Calculated properties

| Compound | Case | Functional | Remark | O 1s core-electron binding energy (CEBE) from the adsorbate-free substrate's vacuum level on a scale anchored to one measured line [eV] | O 1s CLS relative to the substrate component [eV] |
|---|---|---|---|---|---|
| hydroxylated α-cristobalite SiO2(101) (single silanols, 4.9 OH/nm²) | surface O atom (bonded to Si, and to Hf of the adsorbate; 0.3 Å below the adsorbate-free surface's top heavy atom) beside the adsorbed product of the step O-Hf(NEtMe)3* + tBuOH → O-Hf(NEtMe)2(OtBu)* + HNEtMe (earlier: Hf(NEtMe)4 binds at O-H and loses NEtMe as HNEtMe), θ = 0.61 nm⁻² | HSE06 ΔSCF on r²SCAN+rVV10 geometries | its lab check passed, but had no case like this; the product may have lower forms | 536.36 | -1.59 |